Simulation summary

1. Ta4Rh5In (P4/mmm), (101) surface, 8.5 Å film: DFT-PBEsol theoretical energy gap 0.0 eV
2. lead tin selenide (PbSn₅Se₆) (C2/m), neutral interstitial Ar atom (Arᵢ), 36-atom host supercell, chemical potentials taken from the elemental phases: DFT-r2SCAN (remark: doubtful: the cells may differ in a second way, such as a distortion that only some of them made, so their differences needn't come from the stated change) energy of formation 2.6 eV
3. strontium calcium nickel silicide (SrCa₅Ni₃Si₉) (Amm2): DFT-PBEsol near-Fermi-level density of states (DOS, window half-width ≈ 0.4 eV) 0.373 states/eV per atom, mixing energy relative to Ca₂NiSi₃ and Sr₂NiSi₃ in the P-62m structure 13.23 meV per atom
4. hafnium cobalt silicide (HfCoSi) (Pnma), neutral Hf on the Co site (Hf(Co)), calculated in a cell of 24 atoms: r2SCAN+rVV10 near-Fermi-level density of states (DOS, window half-width ≈ 0.4 eV) 0.631 states/eV per atom
5. Ti₃Ru₂Pt intermetallic (P4/mmm), (101) face, d_slab = 5.9 Å: DFT-PBEsol E_vac − EF 3.9 eV
6. potassium sodium bismuth bromide (KNa₂BiBr₆) (R3), Li-on-Na substitution (Li(Na)) (site 2 of 2), sublattice concentration 1/6: r2SCAN+D4 substitution energy 0.2 eV
7. Ruddlesden-Popper Zn₂K₃F₇, Ca-on-K substitution (Ca(K)) (12-fold site), sublattice concentration 1/6: OFR2 (remark: doubtful: it includes the strain energy of another functional's geometry) substitution energy 0.3 eV
8. LaBaNO (Pmc2₁), neutral La-site vacancy (V(La)), 32-atom host supercell, chemical potentials taken from the elemental phases: DFT-PBEsol energy of formation 7.0 eV
9. niobium tungsten silicide (Nb₂WSi₆) (C222), Al-on-Si substitution (Al(Si)) (next to 2 Nb, 9 Si and 3 W), 2.08% Al doping: DFT-PBEsol near-Fermi-level density of states (DOS, window half-width ≈ 0.4 eV) 0.322 states/eV per atom
10. Ga₃InN₂Sb₂ (R3m): DFT-r2SCAN near-Fermi-level density of states (DOS, window half-width ≈ 0.2 eV) 0.192 states/eV per atom
11. scheelite strontium tungstate (I4₁/a): DFT-PBEsol polycrystalline shear modulus in the Voigt-Reuss-Hill approximation 31.87 GPa, Young's modulus E in the Hill approximation 83.25 GPa, C11 119.8 GPa, C12 64.64 GPa, C13 44.22 GPa, C33 104.6 GPa
12. PtCu₂ intermetallic (P-3m1), (11-20) face, d_slab = 5.3 Å: DFT-HSE06 E_vac − EF 4.6 eV
13. hafnium niobium oxide (HfNb₃O₆) (R-3), Ta-on-Hf substitution (Ta(Hf)), sublattice concentration 1/4: DFT-r2SCAN theoretical width of the largest electronic gap close to EF 0.923 eV, theoretical HOMO-LUMO energy gap ΔEHL 0.080 eV
14. YAlSi (P31m): DFT (LDA) near-Fermi-level density of states (DOS, window half-width ≈ 0.4 eV) 0.422 states/eV per atom
15. barium rhodium germanide (BaRhGe₃) (I4mm), (100) face, d_slab = 11.3 Å: r2SCAN+D3(BJ)-ATM theoretical energy gap 0.0 eV
16. CrBa₂O₃F (P4/nmm), (100) face, d_slab = 3.9 Å: DFT-HSE06 theoretical energy gap 2.5 eV
17. ordered In₀.₅Al₀.₅Se (P-1), (100) face, d_slab = 14.8 Å: HISS theoretical energy gap 1.6 eV
18. SrNi2Ge (R-3m): PET-OMat-S (machine-learned potential) cell volume per atom 19 Å3/atom
19. NbCoNiAl intermetallic (F-43m): DFT-PBEsol unit-cell edge length a 5.907 Å
20. TaNb2W2Mo (Amm2), neutral Nb vacancy (14-fold site), 24-atom cell, from the pure elements: r2SCAN+SOC energy of formation 3.5 eV
21. ScSeCl, two-dimensional (2D) nanosheet: r2SCAN+D3(BJ)-ATM ionization energy 6.4 eV
22. tantalum diboride (I4₁/amd), (100) face, d_slab = 9.5 Å: AM05 (remark: doubtful: it includes the strain energy of another functional's geometry) surface energy γ 3.0 J m-2
23. rhodium gallium germanide (Rh₂Ga₂Ge) (P-3m1), Si-on-Ga substitution (Si(Ga)), sublattice concentration 1/12: HISS near-Fermi-level density of states (DOS, window half-width ≈ 0.4 eV) 0.289 states/eV per atom
24. ordered K₁.₅Na₁.₅Bi (P3m1), (11-20) face, d_slab = 5.6 Å: PET-OMat-S (machine-learned potential) surface energy γ 0.2 J m-2
25. MnTl₂SiSe₄ (I-42m): PBEsol+SOC (remark: not the ground state) total magnetic moment per atom 0.6 Bohr magnetons per atom
26. Mg₄Y₃Cu₂ intermetallic, (001) surface slab, roughly 8 angstroms thick, using the ordered phase's crystallographic axes, outermost yttrium atoms replaced by lutetium: DFT-r2SCAN theoretical energy gap 0.0 eV
27. HfS₂Cl₂ (C2/m), two-dimensional (2D) nanosheet, 1L: DFT (LDA) theoretical energy gap 1.8 eV
28. NbCo₂Cu intermetallic (Fm-3m), (110) face, d_slab = 6.1 Å: DFT-HSE06 E_vac − EF 4.5 eV
29. Mn2FeCo (R3m), (11-20) surface, 3.6 Å film: DFT-PBEsol (remark: doubtful: the cells may be in different spin or electronic states, so their differences needn't come from the stated change) total magnetic moment per atom 1.8 Bohr magnetons per atom
30. cesium rubidium lead bromide (CsRb₃Pb₄Br₁₂) (Im-3m): DFT-PBEsol formation energy per atom -1.4 eV/atom
31. RuIrCo intermetallic (I4mm), neutral Co-site vacancy (V(Co)), calculated in a cell of 27 atoms: DFT-r2SCAN near-Fermi-level density of states (DOS, window half-width ≈ 0.4 eV) 1.061 states/eV per atom, spin polarization P close to the Fermi level -11.68 %, max. atomic spin moment ms 1.906 μ_B
32. L12 AgPt₃ (Pm-3m), Lu-on-Ag substitution (Lu(Ag)), sublattice concentration 1/8: DFT-PBEsol unit-cell edge length a 3.952 Å, mean dopant-site bond length (CN = 12) 2.809 Å, volumetric strain based on volume per atom 0.960 %